{"formula": "Al4GeO8", "sg": "C2/m, #12", "xc": "GGA-PBE", "lattice constant a [Å]": 11.87, "lattice constant b [Å]": 2.948, "lattice constant c [Å]": 9.244, "β of the conventional cell [°]": 124.5}
{"formula": "Zr3HfO8", "sg": "I-42m, #121", "xc": "r²SCAN", "lattice constant a [Å]": 5.081, "lattice constant c [Å]": 10.43}
{"formula": "beta-HgS", "sg": "F-43m, #216", "xc": "GGA-PBEsol", "lattice constant a [Å]": 5.885, "density [g/cm³]": 7.582, "mean distance to the nearest neighbour [Å]": 2.548, "shortest distance between two atoms [Å]": 2.548, "measured": "a = 5.85 Å (zincblende, 300 K), density 7.712 g/cm³ (metacinnabar, X-ray)"}
{"formula": "AlP", "sg": "R-3m, #166", "xc": "GGA-PBE", "lattice constant a [Å]": 3.885, "lattice constant c [Å]": 19.76, "density [g/cm³]": 2.235, "mean distance to the nearest neighbour [Å]": 2.323, "shortest distance between two atoms [Å]": 2.242, "measured": "AlP (cubic, F-43m): density 2.4 g/cm³ (300 K)"}
{"formula": "A-type Y2O3", "sg": "P-3m1, #164", "xc": "GGA-PBE", "lattice constant a [Å]": 3.670, "lattice constant c [Å]": 5.901, "density [g/cm³]": 5.449, "mean distance to the nearest neighbour [Å]": 2.280, "shortest distance between two atoms [Å]": 2.205, "measured": "Y2O3 (cubic, Mn2O3 type, Ia-3): density 5.01 g/cm³ (X-ray cell dimensions)"}
{"formula": "TaVO4", "sg": "Cmmm, #65", "xc": "GGA-PBEsol", "lattice constant a [Å]": 6.549, "lattice constant b [Å]": 6.654, "lattice constant c [Å]": 2.993, "density [g/cm³]": 7.535, "mean distance to the nearest neighbour [Å]": 1.984, "shortest distance between two atoms [Å]": 1.978}
{"formula": "InSbTe3", "sg": "R3m, #160", "xc": "PBE+D3(BJ)", "lattice constant a [Å]": 4.263, "lattice constant c [Å]": 29.08, "density [g/cm³]": 6.742, "mean distance to the nearest neighbour [Å]": 2.977, "mean spacing of the layers [Å]": 9.692}
{"formula": "15R-ZnS", "case": "Al substitutional on Zn (Al_Zn) (site 4 of 5), substitution level 1/20", "xc": "r²SCAN", "lattice constant a [Å]": 3.823, "lattice constant c [Å]": 46.66, "mean distance from the doped site to its 4 nearest neighbours [Å]": 2.286, "change in volume per atom [%]": 0.580}
{"formula": "HgIn", "sg": "R-3m", "case": "Pb substituting for In, 1 in 16", "xc": "GGA-PBE", "lattice constant a [Å]": 3.567, "lattice constant c [Å]": 14.77, "mean distance from the doped site to its 6 nearest neighbours [Å]": 3.265, "change in volume per atom [%]": 0.341}
{"formula": "Pd2BaP2", "sg": "Fmmm, #69", "xc": "GGA-PBEsol", "lattice constant a [Å]": 6.141, "lattice constant b [Å]": 6.160, "lattice constant c [Å]": 19.93}
{"formula": "WGeSi", "sg": "I4mm", "case": "Al substituting for Si, 1 in 9", "xc": "GGA-PBEsol", "lattice constant a [Å]": 3.259, "lattice constant c [Å]": 8.043, "mean distance from the doped site to its 10 nearest neighbours [Å]": 2.684, "change in volume per atom [%]": 0.499}
{"formula": "Pt4MoNbSi6", "sg": "Pm, #6", "case": "Pd substitutional on Pt (Pd_Pt) (site 3 of 4), substitution level 1/8", "xc": "GGA-PBEsol", "lattice constant a [Å]": 5.475, "lattice constant b [Å]": 3.522, "lattice constant c [Å]": 9.193, "mean distance from the doped site to its 5 nearest neighbours [Å]": 2.472, "change in volume per atom [%]": -0.124}
{"formula": "α-HgI2", "xc": "r2SCAN+D3(BJ)", "lattice constant a [Å]": 4.421, "lattice constant c [Å]": 12.56, "density [g/cm³]": 6.145, "mean distance to the nearest neighbour [Å]": 2.828, "mean spacing of the layers [Å]": 6.283, "measured": "a = 4.361 Å (red, tetragonal (C13)), density 6.28 g/cm³ (α (red, tetragonal))"}
{"formula": "Al2Ti4CN", "sg": "P-3m1, #164", "case": "Fe substitutional on Al (Fe_Al), substitution level 1/8", "xc": "GGA-PBE", "remark": "doubtful", "lattice constant a [Å]": 3.023, "lattice constant c [Å]": 13.58, "mean distance from the doped site to its 12 nearest neighbours [Å]": 2.905, "change in volume per atom [%]": -1.196}
{"formula": "half-Heusler BiCuMg", "case": "Sn substitutional on Bi (Sn_Bi), substitution level 1/8", "xc": "GGA-PBEsol", "lattice constant a [Å]": 6.310, "mean distance from the doped site to its 4 nearest neighbours [Å]": 2.668, "change in volume per atom [%]": -1.190}
{"formula": "ReMo3S8", "sg": "Pmm2, #25", "xc": "PBE+D3(BJ)", "lattice constant a [Å]": 3.133, "lattice constant b [Å]": 12.07, "lattice constant c [Å]": 5.453}
{"formula": "Al5GaAs6", "sg": "Pmm2, #25", "xc": "GGA-PBEsol", "lattice constant a [Å]": 4.019, "lattice constant b [Å]": 12.06, "lattice constant c [Å]": 5.668}
{"formula": "MoTaSe4", "sg": "P-6m2, #187", "case": "Bi substitutional on Mo (Bi_Mo), substitution level 1/4", "xc": "rev-vdW-DF2", "lattice constant a [Å]": 3.481, "lattice constant c [Å]": 12.76, "mean distance from the doped site to its 6 nearest neighbours [Å]": 2.793, "change in volume per atom [%]": 4.817}
{"formula": "tetragonal scheelite VBiO4", "sg": "I4_1/a, #88", "xc": "GGA-PBEsol", "lattice constant a [Å]": 5.108, "lattice constant c [Å]": 11.57, "density [g/cm³]": 7.129, "mean distance to the nearest neighbour [Å]": 1.842, "shortest distance between two atoms [Å]": 1.727, "measured": "a = 5.147, c = 11.722 Å (tetragonal scheelite type); VBiO4 (pucherite, Pbcn): density 6.57 g/cm³"}
{"formula": "GeSi2", "sg": "Cm, #8", "case": "Mg substitutional on Si (Mg_Si) (site 3 of 8), 12.5% Mg doping", "xc": "GGA-PBE", "lattice constant a [Å]": 21.08, "lattice constant b [Å]": 3.869, "lattice constant c [Å]": 6.630, "mean distance from the doped site to its 4 nearest neighbours [Å]": 2.654, "change in volume per atom [%]": 4.740}
{"formula": "TiHfSi2C4", "sg": "P3m1, #156", "case": "In substitutional on Si (In_Si) (site 1 of 2), substitution level 1/8", "xc": "GGA-PBEsol", "lattice constant a [Å]": 3.264, "lattice constant c [Å]": 10.95, "mean distance from the doped site to its 4 nearest neighbours [Å]": 2.205, "change in volume per atom [%]": 2.850}
{"formula": "GeSi5N8", "sg": "Pm", "case": "O substituting for N (site 1 of 8), 1 in 24", "xc": "DFT-LDA", "lattice constant a [Å]": 7.649, "lattice constant b [Å]": 2.938, "lattice constant c [Å]": 7.702, "mean distance from the doped site to its 3 nearest neighbours [Å]": 1.795, "change in volume per atom [%]": 0.652}
{"formula": "NbTaHfC3", "sg": "P3m1, #156", "case": "Ti substitutional on Nb (Ti_Nb), substitution level 1/4", "xc": "GGA-PBE", "lattice constant a [Å]": 3.200, "lattice constant c [Å]": 7.835, "mean distance from the doped site to its 6 nearest neighbours [Å]": 2.234, "change in volume per atom [%]": -0.650}
{"formula": "CdMg2", "sg": "Cmcm, #63", "xc": "GGA-PBE", "lattice constant a [Å]": 3.248, "lattice constant b [Å]": 16.08, "lattice constant c [Å]": 5.015}